DFT results

Calculations on rhombohedral InAuMg (No. 166) with r2SCAN meta-GGA yield a density ρ of 8.27 g/cm^3, an atomisation energy per atom of 2.95 eV per atom and a DOS at the Fermi level of 0.328 per eV per atom.